{"compound": "amorphous SiO2 with 4.1 OH per nm²", "system": "reaction O-H* + MoO2Cl2 → O-MoO2Cl* + HCl at a full inhibitor layer of butanoic acid (bound by nPrCOOH + OH* → C4H7O2* + H2O; 3.4 per nm²), less one molecule per cell,, 1.45 nm² cell", "method": "r²SCAN+rVV10", "remark": "one patch of a glass that a learned potential made; the slab has a lower form", "length of the reacting H–Cl bond in the transition-state structure [angstrom]": 1.44, "length of the reacting Mo–O bond in the transition-state structure [angstrom]": 2.06, "length of the reacting O–H bond in the transition-state structure [angstrom]": 1.36, "length of the reacting Mo–Cl bond in the transition-state structure [angstrom]": 2.84}
{"compound": "the gas-phase dissociation Co(CO)2(NO)(CNMe)⁺ → Co(CO)(NO)(CNMe) + CO⁺", "system": "CNMe: methyl isocyanide", "method": "ωB97M-V//ωB97X-D3(BJ)", "remark": "not checked against measurements; spin-contaminated", "dissociation energy D_0 [eV]": 8.66}
{"compound": "non-crystalline In-Ga oxide of metal composition In:Ga = 2:1", "system": "In atom (bonded to 5 O; to 6 O without the defect; 3.65 Å from the defect) at an O vacancy holding one H (charge +1; as H on metal; the missing O was bonded to 2 In and 1 Ga; nearest metals In at 2.0 Å, In at 2.1 Å, Ga at 2.8 Å, In at 3.1 Å and Ga at 3.2 Å)", "method": "HSE06 on r²SCAN geometries", "remark": "such values missed their lab check, which had only other elements; a learned potential made the glass; includes a lasting rearrangement of the glass", "quadrupole coupling constant C_Q of ¹¹⁵In [MHz]": 268}
{"compound": "the gas-phase dissociation TaF4Cl → TaF3Cl + F", "method": "PBE0-D3(BJ)//ωB97X-D3(BJ)", "remark": "not checked against measurements", "bond dissociation energy at 0 K [eV]": 5.77}
{"compound": "Al(C₆H₄O₂)₂(H₂O)₂⁻ (aq)", "system": "octahedral, singlet, ligand bound by 4 phenolic O; ligand, in any protonation state: catecholate", "method": "B3LYP-D4/C-PCM with no outer waters", "highest ν_harm [cm⁻¹]": 3819}
{"compound": "elementary step CHCHC* + * → CCHC* + H* on Rh(211)", "method": "harmonic transition-state theory on rev-vdW-DF2", "remark": "this method missed its lab check on barriers", "log10 k_fwd (s⁻¹) at 200 °C": 4.5, "log10 k_fwd (s⁻¹) at 300 °C": 6.1, "log10 k_fwd (s⁻¹) at 400 °C": 7.2, "base-10 logarithm of the per-site reverse rate constant in s⁻¹ at 300 °C and unit coverages": 7.7}
{"compound": "molybdenum cluster (5 atoms) on α-phase Al₂O₃(0001) (fluorinated, 15.3 μ-F per nm²)", "system": "lowest form found, unreacted with the surface", "method": "rev-vdW-DF2", "remark": "the same calculation in r2SCAN+rVV10 missed its lab check; rests on an intact structure that is metastable against reacting with the surface", "average adatom–adatom binding energy per atom of the cluster, isolated-adatom reference (positive = attractive) [eV]": 3.17, "detachment energy of one atom to an isolated adatom [eV]": 4.58, "per-atom energy with the bulk metal as zero [eV]": 3.44, "cohesive energy per atom of the adsorbed cluster, including its bonding to the surface, vs. free atoms (positive = bound) [eV]": 3.32, "energy required to break up into separate 3- and 2-atom clusters on the surface [eV]": 4.49}
{"compound": "filled β-Mn-type Mo₃Ni₂N", "system": "r2SCAN structure", "method": "LAK + Boltzmann transport with a constant mean free path", "remark": "the same calculation in r2SCAN missed its lab check; may not be converged", "effective carrier density derived from the magnitude of the averaged Hall coefficient at 295 K [×10²² cm⁻³]": 2.55, "Hall mobility per nanometre of carrier mean free path (T = 295 K) [cm²/Vs]": 0.571}
{"compound": "PdAl", "space_group": "No. 198", "system": "(210) slab, outer planes as cut: AlPd/AlPd/Pd/Al at depths of 0.0/1.5/1.7/1.8 Å", "method": "optB88-vdW//rev-vdW-DF2", "remark": "not checked against measurements", "E_surf [J/m²]": 1.92}
{"compound": "amorphous HfO₂ with 6.7×10¹⁴ OH/cm²", "system": "reaction O-H* + HfCl4 → O-HfCl3* + HCl at a full inhibitor layer of 2,2,6,6-tetramethyl-3,5-heptanedione (enol) (bound by Hthd + OH* → C11H19O2* + H2O; 1.7 per nm²), 1.19 nm² cell", "method": "rev-vdW-DF2//r²SCAN+rVV10", "remark": "not checked against measurements; a surface atom is drawn up, over an unknown barrier; an unconfirmed saddle; one patch of a glass that a learned potential made", "ETS relative to the separated reactants [eV]": 0.69, "activation energy from the adsorbed state [eV]": 1.04, "ΔETS = ETS(with inhibitor) − ETS(without inhibitor), best site on each surface [eV]": 2.01}
{"compound": "Al-terminated CsCl-type NiAl(100) roughened by 0.5 monolayer of its own atoms on random lattice sites", "system": "mean of 2 samples, 131 Å² surface cell", "method": "PBEsol + Boltzmann transport", "remark": "the same calculation in r2SCAN missed its lab check on pure metals", "fraction of drift momentum lost in surface scattering, 1 - p (0 if specular)": 0.833, "Δρ·d per surface, thick-film limit [μΩ cm nm]": 9.55}
{"compound": "Pt₂Al", "space_group": "No. 62", "method": "RPBE//rev-vdW-DF2", "remark": "not checked against measurements", "free energy of formation at 200 °C from harmonic phonons [eV atom⁻¹]": -0.837, "free energy of formation at 300 °C from harmonic phonons [eV atom⁻¹]": -0.836, "free energy of formation at 400 °C from harmonic phonons [eV atom⁻¹]": -0.835}
{"compound": "reaction 9 Mo(s) + Al(CH3)3(g) → Mo3Al(s) + 3 Mo2C(s) + 9/2 H2(g)", "method": "RPBE//rev-vdW-DF2", "remark": "this method missed its lab check, putting depositions too far uphill", "reaction energy (electronic) [eV]": -0.38, "Gibbs reaction energy at 200 °C, all gases at 1 bar each [eV]": -2.64, "Gibbs reaction energy at 300 °C, all gases at 1 bar each [eV]": -2.94, "Gibbs reaction energy at 400 °C, all gases at 1 bar each [eV]": -3.25}
{"compound": "gas-phase dissociative ionization e⁻ + CH2(SiMe3)2 → (CH3)3SiCH2Si(CH2)(CH3)2 + H⁺ + 2 e⁻", "system": "parent molecule: bis(trimethylsilyl)methane", "method": "r²SCAN-D4//ωB97X-D3(BJ)", "remark": "not checked against measurements", "thermodynamic threshold energy at 0 K [eV]": 17.70}
{"compound": "native oxide of tungsten, modeled as amorphous WO₃ with 4.1 OH per nm²", "system": "MoO2Br2 adsorbed, 1.46 nm² cell", "method": "rev-vdW-DF2//r²SCAN+rVV10", "remark": "not checked against measurements; one patch of a glass that a learned potential made", "adsorption energy for molecular (undissociated) adsorption, negative if favourable [eV]": -0.59}
{"compound": "an isolated pair of neutral Ne and Xe atoms", "system": "lowest electronic state found, relative to the separate atoms", "method": "scalar-relativistic MP2", "remark": "the same calculation in r2SCAN missed its lab check on noble gases' repulsion below 80 eV", "energy relative to the separated atoms at R = 0.6 Å [eV]": 614.7, "energy relative to the separated atoms at R = 0.7 Å [eV]": 384.6, "energy relative to the separated atoms at R = 0.8 Å [eV]": 242.2, "energy relative to the separated atoms at R = 0.9 Å [eV]": 151.4, "energy relative to the separated atoms at R = 1 Å [eV]": 95.91, "energy relative to the separated atoms at R = 1.1 Å [eV]": 62.57}
{"compound": "clean Cu(111) surface", "system": "Br atom (bonded to Zr, and to 2 Cu of the surface; one of 2 alike) of intact adsorbed ZrBr4, coverage 1.14 per nm²", "method": "r²SCAN ΔSCF on r²SCAN+rVV10 geometries", "remark": "its lab check passed, but had no case like this", "Br 3d5/2 core-electron binding energy (CEBE) from EF on a scale anchored to one measured line [eV]": 69.01}
{"compound": "gaseous ZrOCl2⁻", "system": "doublet, anion of: dichlorooxozirconium", "method": "ωB97X-D3(BJ)", "harmonic wave number ν̃ of vibration 1 of 6 in order of increasing energy [cm⁻¹]": 18, "harmonic wave number ν̃ of vibration 2 of 6 in order of increasing energy [cm⁻¹]": 85, "harmonic wave number ν̃ of vibration 3 of 6 in order of increasing energy [cm⁻¹]": 182, "harmonic wave number ν̃ of vibration 4 of 6 in order of increasing energy [cm⁻¹]": 297, "harmonic wave number ν̃ of vibration 5 of 6 in order of increasing energy [cm⁻¹]": 357, "harmonic wave number ν̃ of vibration 6 of 6 in order of increasing energy [cm⁻¹]": 920}
{"compound": "magnesia (MgO)", "space_group": "No. 225", "system": "substitutional gadolinium impurity at the magnesium site", "method": "hybrid DFT (HSE06)", "nearest-neighbour Gd–O distance, charge state +1 [angstrom]": 2.22, "off-centre displacement of the Gd atom at charge +1 [angstrom]": 0.00}
{"compound": "amorphous 3:2:1 indium-gallium-zinc oxide", "system": "O atom (bonded to 1 In and 2 Ga; 3.62 Å from the defect) at an O vacancy holding two H (charge 0; as two H on metals; the missing O was bonded to 2 In and 1 Zn; nearest metals In at 2.0 Å, Zn at 2.3 Å, In at 2.4 Å, Ga at 2.8 Å and Ga at 3.4 Å)", "method": "DFT (r2SCAN)", "remark": "not checked against measurements; a learned potential made the glass; with the core hole its sign may differ", "initial-state ΔBE(O 1s) vs. the O mean in the defect-free film [eV]": -0.44, "change in the atom's initial-state O 1s binding energy on introducing the defect [eV]": 0.04}
{"compound": "CoSi2", "space_group": "Fm-3m", "system": "free-standing 0.71 nm thick (100) film, 5 atomic layers, both faces Si-terminated, with 7.1 F atoms/nm² adsorbed in an ordered layer on the top face, 300 K, current along [001]", "method": "DFT (r2SCAN)", "remark": "not checked against measurements", "Sharvin conductance per width GSh/W at a Fermi-level offset of -0.2 eV [G₀/nm]": 7.55, "Sharvin conductance per width GSh/W at a Fermi-level offset of -0.1 eV [G₀/nm]": 6.96, "Sharvin conductance per width GSh/W at a Fermi-level offset of +0.1 eV [G₀/nm]": 6.76, "Sharvin conductance per width GSh/W at a Fermi-level offset of +0.2 eV [G₀/nm]": 6.58}
{"compound": "Cu₂O(100) with 5.6 bridging OH/nm² (model of native copper oxide)", "system": "MoCl5 adsorbed on a full inhibitor layer of aniline (bound by aniline + OH* → C6H6N* + H2O; 4.2 per nm²), less one molecule per cell,, 1.43 nm² cell", "method": "transition-state theory on HSE06-D3(BJ)//r²SCAN+rVV10", "remark": "not checked against measurements; its electronic state is in doubt; the adsorbed precursor is ionized, so this holds only at about one per cell; with estimated vibrations", "activation energy of non-dissociative desorption at 400 °C (Arrhenius) [eV]": 1.81, "log10[k_des,mol (s⁻¹)] at 250 °C": -1.2, "log10[k_des,mol (s⁻¹)] at 400 °C": 2.7, "log10[k_des,mol (s⁻¹)] at 550 °C": 5.1}
{"compound": "amorphous InGaZnO₄", "system": "O atom (bonded to 2 Ga and 1 Zn; 3.24 Å from the defect) at an O vacancy holding one H (charge +1; as H on metal; the missing O was bonded to 1 In, 1 Ga and 2 Zn; nearest metals Ga at 1.9 Å, In at 2.3 Å, Zn at 2.6 Å, Zn at 3.1 Å and In at 3.6 Å)", "method": "LAK on r²SCAN geometries", "remark": "such values missed their lab check; a learned potential made the glass; includes a lasting rearrangement of the glass", "¹⁷O NMR quadrupolar coupling parameter C_Q [MHz]": 5.38}
{"compound": "an isolated pair of neutral H and I atoms", "system": "lowest electronic state found, relative to the separate atoms", "method": "scalar-relativistic Hartree-Fock", "remark": "not checked against measurements", "energy relative to the separated atoms at R = 0.25 Å [eV]": 701.4, "energy relative to the separated atoms at R = 0.3 Å [eV]": 472.0, "energy relative to the separated atoms at R = 0.35 Å [eV]": 326.6, "energy relative to the separated atoms at R = 0.4 Å [eV]": 232.7, "energy relative to the separated atoms at R = 0.45 Å [eV]": 170.7, "energy relative to the separated atoms at R = 0.5 Å [eV]": 128.4}